Simulation summary

Q: What does PBEsol give for MgZnSiO4 (space group P2/m)?
A: The average bond length from Mg to its 7 closest atoms is 2.177 angstrom.

Q: What does r2SCAN give for I substituting for Se (site 4 of 6) in CaAsSe3 (space group P1) (1 in 18) (remark: doubtful: the cell, or its vacuum, may be too small for this result)?
A: The substitution energy is 0.3 eV.

Q: What does PBEsol give for Li3AlGa2O6 (space group Cm)?
A: The compression modulus is 88 GPa.

Q: What does HSE06 give for lead zirconate(010) (space group P2_1/c) (thickness t = 11.1 Å)?
A: The surface formation energy is 0.8 J/m².

Task: estimate the HSE06 result for F substituting for N (FN) in NaCl-type manganese mononitride (sublattice concentration 1/16) (remark: not the ground state).
Answer: substitution energy -3.3 eV

Task: estimate the PBEsol+SOC result for CrIr3 (space group P63/mmc).
Answer: net magnetic moment μ 0.2 Bohr magnetons per atom

Q: What does LDA give for the (11-20) surface of In3Al2P4Sb (space group R3m) (8.3 Å film)?
A: The valence band maximum below the vacuum level is 5.3 eV.

Q: What does r2SCAN give for neutral Sc on the Hf site (ScHf) in Sc3HfCu2 (space group P4/mmm) (periodic cell with 24 atoms)?
A: The mean outward relaxation of the nearest neighbours around the defect is 0.015 angstrom and the largest atomic shift in the host crystal is 0.023 angstrom.

Q: What does HSEsol give for Nb substituting for W (NbW) (next to 8 W) in TaW3 (space group P4/mmm) (sublattice concentration 1/24)?
A: The density of electronic states g(E) within roughly 0.4 eV on either side of the Fermi level is 0.346 states/eV per atom.

Q: What does TM give for CsAuS(100) (space group Cmcm) (thickness t = 10.4 Å)?
A: The surface formation energy is 0.2 J/m².

Task: estimate the LDA result for the (100) surface of V6Mo (space group C2/m) (4.4 Å film).
Answer: density of electronic states g(E) within roughly 0.2 eV on either side of the Fermi level 1.239 states/eV per atom

Task: estimate the HSE06 result for Sc2GaF9 (space group P-3m1) (remark: doubtful).
Answer: electron band mass 3.58 m_e

Task: estimate the optB88-vdW result for a neutral As-on-In antisite in InAlAsSb (space group P3m1) (36-atom cell, from the pure elements) (remark: doubtful: it includes the strain energy of another functional's geometry).
Answer: formation enthalpy 1.4 eV

Task: estimate the r2SCAN result for Co2Pt2NiAl (space group P4mm).
Answer: lattice constant a 2.708 angstrom, unit cell dimension c 10.41 angstrom, density 12.91 g/cm3, average nearest-neighbor distance 2.541 angstrom and shortest nearest-neighbor distance 2.443 angstrom

Q: What does HSE06 give for Li4Ga4S4Te3Se (space group P1)?
A: The energy relative to the composition-weighted average of LiGaSTe and LiGaSSe in their Cc forms is 4.889 meV per atom.

Q: What does PBEsol give for B8 magnesium telluride(11-20) (thickness t = 8.4 Å)?
A: The surface formation energy is 0.4 J/m².

Q: What does r2SCANh give for KNa2Au3AsP (space group R3m) (remark: doubtful)?
A: The calculated E_gap is 0.9 eV.

Task: estimate the HISS result for a neutral O vacancy (next to 2 Sc and 1 Ta) in ScAlTa2O8 (space group P2/m) (24-atom cell) (remark: doubtful: the moment doesn't fit the electron count, so bands are partly filled on this k-mesh).
Answer: calculated largest energy gap near the Fermi level 2.644 eV, calculated HOMO-LUMO gap 0.000 eV, cell spin magnetic moment 1 μ_B and highest spin moment of any atom 0.145 μ_B

Task: estimate the r2SCAN+SOC result for Sc3SiSe2(010) (space group C2/c) (thickness t = 5.7 Å) (remark: doubtful: it includes the strain energy of another functional's geometry).
Answer: surface formation energy 1.6 J/m²

Task: estimate the r2SCAN result for Ge substituting for Pt (GePt) in Cu3Au-type Pt3In (sublattice concentration 1/24) (remark: doubtful).
Answer: substitution energy -0.2 eV

Q: What does PBEsol give for Zr substituting for Ta (3-fold site) in Ta3AlC2 (space group P63/mmc) (1 in 24)?
A: The density of electronic states g(E) within roughly 0.4 eV on either side of the Fermi level is 0.240 states/eV per atom.

Q: What does r2SCAN give for S substituting for As (SAs) in B4P2AsSb (space group Cm) (sublattice concentration 1/4)?
A: The substitution energy is 1.3 eV.

Task: estimate the r2SCAN result for LiPoO2Br(010) (space group P2_1/m) (thickness t = 4.1 Å).
Answer: average nearest-neighbor distance 2.050 angstrom, distance between the top and bottom atomic planes of the slab 2.460 angstrom and shortest nearest-neighbor distance 1.867 angstrom

Q: What does HSE06 give for a neutral Ga vacancy in BaMgZn2Ga2 (space group P-3m1) (24-atom cell)?
A: The density of electronic states g(E) within roughly 0.4 eV on either side of the Fermi level is 0.378 states/eV per atom.